Calculated properties

formula & space group & theory & remark & result \\
\hline
Y$_2$CS & R3m & r2SCAN + spin-orbit coupling & - & valence spin splitting 0.00 meV; conduction spin splitting 0.00 meV; conduction spin splitting coefficient α 0.06 eV Å \\
BaCa(O2)2 & P-1 & r2SCAN meta-GGA & - & shear modulus 37.0 GPa; Young's modulus 96.5 GPa; Poisson ratio 0.30; density 4.43 g/cm³; hydrostatic bulk modulus 81.4 GPa; universal anisotropy index 0.50 \\
TlPbLaBr6 & P-31c & r2SCAN shifted to the HSE06 gap + spin-orbit coupling & - & onset of direct absorption at 1 per μm 3.89 eV; calculated onset above band gap 0.02 eV; onset of direct absorption at 10 per μm 4.27 eV; direct absorption at 589 nm 0.00 per μm; efficiency of an ideal solar cell 0.5 μm thick by direct absorption 0.1 % \\
AlH$_5$ & P2/m & r2SCAN+rVV10 & - & mean Bader basin volume (Al) 4.5 Å³; mean Bader basin volume (H) 10.2 Å³ \\
RbPaGeO$_5$ & C2/c & r2SCAN meta-GGA & - & distance to the next valence band 0.20 eV \\
CsSrGaF$_6$ & P312 & r2SCAN meta-GGA & - & distance to the next valence band 0.04 eV \\
VNiPt$_2$ & I4/mmm & r2SCAN meta-GGA & - & energy of formation -0.5 eV per atom \\
Y$_2$InB$_2$ & Cmmm & r2SCAN meta-GGA & - & permittivity at 633 nm (ε1) -4.1; permittivity at 633 nm (ε2) 18 \\
MgZn$_{13}$ & Fm$\bar{3}$c & r2SCAN meta-GGA & - & nearest neighbours (Zn–Zn) 2.51 Å; nearest neighbours (Mg–Zn) 3.49 Å \\
Sr$_2$Pt$_4$AgSi$_3$ & P$\bar{4}$m2 & r2SCAN meta-GGA & metallic, and in good metals electrons carry most of the heat & bulk over shear modulus 5.10; longitudinal sound speed 3.95 km/s; transverse sound speed 1.56 km/s; mean sound speed 1.76 km/s; Debye temperature 196 K; minimum lattice thermal conductivity 0.55 W/(m K) \\
Li2MnSnS4 & Pna21 & r2SCAN meta-GGA & - & volume 22 Å³ per atom \\
TlSn$_2$VBr$_8$ & P$\bar{1}$ & r2SCAN+U+rVV10 & - & calculated band gap 1.1 eV \\
Li$_3$CeSc$_2$Se$_6$ & C2/m & r2SCAN meta-GGA & - & electrons per atom (filled shells, Ce 5d) 1.9; electrons per atom (filled shells, Ce 4f) 1.3; band centre from the valence band top (filled shells, Ce 4f) -0.27 eV; electrons per atom (filled shells, Sc 3d) 1.6; electrons per atom (filled shells, Se 4p) 4.9; band centre from the valence band top (filled shells, Se 4p) -3.19 eV \\
C$_{18}$H$_{12}$O$_6$Si & P$\bar{1}$ & r2SCAN+rVV10 & - & mean Bader charge (H) 0.07 e; mean Bader charge (Si) 2.92 e; mean Bader charge (C) 0.18 e; mean Bader charge (O) -1.17 e \\
Ba$_2$AuZn$_4$Al$_3$ & P$\bar{4}$m2 & r2SCAN meta-GGA & - & permittivity at 633 nm (ε1) -8.5; permittivity at 633 nm (ε2) 20 \\
BaI$_2$·2H$_2$O & C2/c & r2SCAN meta-GGA & - & distance to the next valence band 0.12 eV \\
Pd7SnGe2 & I4/mmm & r2SCAN meta-GGA & - & energy of formation -0.5 eV per atom \\
YSnS & P4/nmm & r2SCAN meta-GGA & - & states at the Fermi level 0.36 per eV per atom \\
Cs$_3$Ce$_2$SnS$_6$ & C2/m & HSE06 hybrid DFT & - & calculated least direct gap 0.31 eV \\
Sc$_4$Ga$_3$Sn & Pmm2 & r2SCAN meta-GGA & - & reflectance (450 nm) 43 %; reflectance (550 nm) 45 %; reflectance (633 nm) 48 %; reflectance (650 nm) 48 % \\
AuV2S4 & Imm2 & r2SCAN meta-GGA & - & energy of formation -0.9 eV per atom \\
C$_{13}$H$_{11}$FeNO & P$\bar{1}$ & HSE06 hybrid DFT & - & calculated least direct gap 4.21 eV; calculated band gap with spin-orbit coupling 4.18 eV \\
SrAg$_2$ZrF$_8$ & Pmmm & r2SCAN shifted to the HSE06 gap & - & onset of direct absorption at 1 per μm 5.15 eV; calculated onset above band gap 0.66 eV; onset of direct absorption at 10 per μm 5.60 eV; direct absorption at 589 nm 0.00 per μm; efficiency of an ideal solar cell 0.5 μm thick by direct absorption 0.0 % \\
Rb5LaO4 & Pmmn & r2SCAN+rVV10 shifted to the HSE06 gap & - & refractive index at 589 nm (along a) 1.77; refractive index at 589 nm (along b) 1.77; refractive index at 589 nm (along c) 1.75 \\